First-principles data

## Sc₃Si₅ (space group P31m), neutral hydrogen interstitial defect, 24-atom supercell
r2SCAN results
largest displacement of a host atom: 0.168 Å

## RbCl₂F (space group P4/mmm), neutral fluorine-site vacancy, 32-atom supercell
HSE06 results
largest displacement of a host atom: 0.728 Å

## LaAg₆Al₆ (space group C2/m), neutral interstitial lanthanum, 26-atom supercell
r2SCAN results
largest displacement of a host atom: 1.006 Å

## Sr₂AuGa₄Ge₃ (space group P-4m2), neutral interstitial strontium, 40-atom supercell
r2SCAN results
largest displacement of a host atom: 3.532 Å

## Hg₈STe₇ (space group Fmm2), neutral oxygen interstitial defect, 32-atom supercell
r2SCAN results
largest displacement of a host atom: 0.934 Å

## UWB₄ (space group Cmmm), neutral oxygen interstitial defect, 24-atom supercell
PBEsol results
largest displacement of a host atom: 0.361 Å

## TiSi₇C₈ (space group Cm), neutral interstitial titanium, 64-atom supercell
HSE06 results
largest displacement of a host atom: 0.322 Å

## Fe₃Sn₇ (space group Im-3m), neutral carbon interstitial defect, 40-atom supercell
r2SCAN results
largest displacement of a host atom: 0.321 Å

## CrI3 (space group P-31m), neutral H interstitial, 24-atom cell
r²SCAN+D3(BJ) results
largest displacement of a host atom: 0.254 Å

## In₅GaTeSe₅ (space group P3m1), neutral hydrogen interstitial defect, 36-atom supercell
r²SCAN+D3(BJ) results
largest displacement of a host atom: 0.331 Å

## Ba5Rh2Au (space group Fmmm), neutral Rh interstitial, 32-atom cell
r2SCAN results
largest displacement of a host atom: 0.569 Å

## Pb₃Sn₂HgTe₆ (space group Pm), neutral hydrogen interstitial defect, 24-atom supercell
PBEsol results
largest displacement of a host atom: 0.222 Å